First-principles data

compound, symmetry, case, method, remark, result
orthorhombic TaNi₂TeSe, Pnma, "DFT-r2SCAN optimised structure, b0 < a0 < c0", r2SCAN+SOC, "without dispersion, so weakly bound layers or chains may lie too far apart", "ρ₀λ product along a (constant mean free path approximation) 12.9 ×10⁻¹⁶ Ω m²; resistivity–mean free path product for transport along b, constant-λ approximation 17.0 ×10⁻¹⁶ Ω m²; ρ₀λ product along c (constant mean free path approximation) 937 ×10⁻¹⁶ Ω m²; ρλ product (constant mean free path, from the direction-averaged conductivity) 21.8 ×10⁻¹⁶ Ω m²"
post-perovskite NaIrO₃, -, "at the r2SCAN equilibrium geometry, lattice constants ordered a < c < b", DFT-PBEsol, -, "ρ₀λ product along a (constant mean free path approximation) 8.52 ×10⁻¹⁶ Ω m²; resistivity–mean free path product for transport along b, constant-λ approximation 654 ×10⁻¹⁶ Ω m²; ρ₀λ product along c (constant mean free path approximation) 14.6 ×10⁻¹⁶ Ω m²; ρλ product (constant mean free path, from the direction-averaged conductivity) 16.0 ×10⁻¹⁶ Ω m²"
trigonal Ba₇Al₁₃, P3̄m1, r²SCAN geometry, r2SCAN+SOC, -, "ρ₀λ product along a (constant mean free path approximation) 25.1 ×10⁻¹⁶ Ω m²; ρ₀λ product along c (constant mean free path approximation) 81.5 ×10⁻¹⁶ Ω m²; ρλ product (constant mean free path, from the direction-averaged conductivity) 32.6 ×10⁻¹⁶ Ω m²"
La2Sn5, Cmmm, "r2SCAN structure, axes a < c < b", LAK, -, "ρ₀λ product along a (constant mean free path approximation) 21.5 ×10⁻¹⁶ Ω m²; resistivity–mean free path product for transport along b, constant-λ approximation 43.4 ×10⁻¹⁶ Ω m²; ρ₀λ product along c (constant mean free path approximation) 23.4 ×10⁻¹⁶ Ω m²; ρλ product (constant mean free path, from the direction-averaged conductivity) 26.7 ×10⁻¹⁶ Ω m²"
A15 Nb₃Pt, Pm3̄n, r²SCAN geometry, r2SCAN+SOC, the lattice has imaginary phonons at 295 K in one or more functionals, ρλ at constant λ 18.2 ×10⁻¹⁶ Ω m²
AuTe2Cl, Cmcm, "r2SCAN structure, axes a < c < b", DFT-HSE06, "without dispersion, so weakly bound layers or chains may lie too far apart; its Fermi surface is small, so slight doping could change this greatly", "ρ₀λ product along a (constant mean free path approximation) 299 ×10⁻¹⁶ Ω m²; resistivity–mean free path product for transport along b, constant-λ approximation 8310 ×10⁻¹⁶ Ω m²; ρ₀λ product along c (constant mean free path approximation) 506 ×10⁻¹⁶ Ω m²; ρλ product (constant mean free path, from the direction-averaged conductivity) 552 ×10⁻¹⁶ Ω m²"
orthorhombic Zr₅Pd₉P₇, Amm2, "at the r2SCAN equilibrium geometry, lattice constants ordered a < c < b", DFT-PBEsol, -, "ρ₀λ product along a (constant mean free path approximation) 53.6 ×10⁻¹⁶ Ω m²; resistivity–mean free path product for transport along b, constant-λ approximation 88.0 ×10⁻¹⁶ Ω m²; ρ₀λ product along c (constant mean free path approximation) 42.9 ×10⁻¹⁶ Ω m²; ρλ product (constant mean free path, from the direction-averaged conductivity) 56.2 ×10⁻¹⁶ Ω m²"
hexagonal Zr₅Sn₃Si, P6₃/mcm, r²SCAN geometry, r2SCAN+SOC, -, "ρ₀λ product along a (constant mean free path approximation) 34.5 ×10⁻¹⁶ Ω m²; ρ₀λ product along c (constant mean free path approximation) 14.6 ×10⁻¹⁶ Ω m²; ρλ product (constant mean free path, from the direction-averaged conductivity) 23.7 ×10⁻¹⁶ Ω m²"
orthorhombic SrPdCd₂, Cmcm, "at the r2SCAN equilibrium geometry, lattice constants ordered a < c < b", DFT-PBEsol, -, "ρ₀λ product along a (constant mean free path approximation) 14.0 ×10⁻¹⁶ Ω m²; resistivity–mean free path product for transport along b, constant-λ approximation 24.9 ×10⁻¹⁶ Ω m²; ρ₀λ product along c (constant mean free path approximation) 11.8 ×10⁻¹⁶ Ω m²; ρλ product (constant mean free path, from the direction-averaged conductivity) 15.3 ×10⁻¹⁶ Ω m²"
Ga, Cmcm, -, LAK, not checked against measurements; the lattice has imaginary phonons at 295 K in one or more functionals, "ρ₀λ product along a (constant mean free path approximation) 8.76 ×10⁻¹⁶ Ω m²; resistivity–mean free path product for transport along b, constant-λ approximation 8.58 ×10⁻¹⁶ Ω m²; ρ₀λ product along c (constant mean free path approximation) 5.65 ×10⁻¹⁶ Ω m²; (ρ₀λ)_avg, average over transport directions, constant mean free path 7.36 ×10⁻¹⁶ Ω m²"
tetragonal LiRhSn₄, I4/mcm, r²SCAN geometry, LAK, -, "ρ₀λ product along a (constant mean free path approximation) 59.7 ×10⁻¹⁶ Ω m²; ρ₀λ product along c (constant mean free path approximation) 19.1 ×10⁻¹⁶ Ω m²; ρλ product (constant mean free path, from the direction-averaged conductivity) 34.9 ×10⁻¹⁶ Ω m²"
MoSn2, P6222, r2SCAN structure, DFT-r2SCAN, -, "ρ₀λ product along a (constant mean free path approximation) 23.8 ×10⁻¹⁶ Ω m²; ρ₀λ product along c (constant mean free path approximation) 62.1 ×10⁻¹⁶ Ω m²; ρλ product (constant mean free path, from the direction-averaged conductivity) 29.9 ×10⁻¹⁶ Ω m²"
tetragonal YCo₂Si₂, I4/mmm, -, TASK, not checked against measurements, "ρ₀λ product along a (constant mean free path approximation) 17.4 ×10⁻¹⁶ Ω m²; ρ₀λ product along c (constant mean free path approximation) 10.9 ×10⁻¹⁶ Ω m²; (ρ₀λ)_avg, average over transport directions, constant mean free path 14.5 ×10⁻¹⁶ Ω m²"
tetragonal YAu₂Si₂, I4/mmm, -, DFT-HSE06, not checked against measurements, "ρ₀λ product along a (constant mean free path approximation) 18.8 ×10⁻¹⁶ Ω m²; ρ₀λ product along c (constant mean free path approximation) 16.7 ×10⁻¹⁶ Ω m²; (ρ₀λ)_avg, average over transport directions, constant mean free path 18.0 ×10⁻¹⁶ Ω m²"
tetragonal Pt₃Sb, I4/mmm, r²SCAN geometry, DFT-PBEsol, -, "ρ₀λ product along a (constant mean free path approximation) 39.9 ×10⁻¹⁶ Ω m²; ρ₀λ product along c (constant mean free path approximation) 159 ×10⁻¹⁶ Ω m²; ρλ product (constant mean free path, from the direction-averaged conductivity) 53.2 ×10⁻¹⁶ Ω m²"
rock-salt HfC, Fm3̄m, r²SCAN geometry, DFT-PBEsol, -, ρλ at constant λ 27.0 ×10⁻¹⁶ Ω m²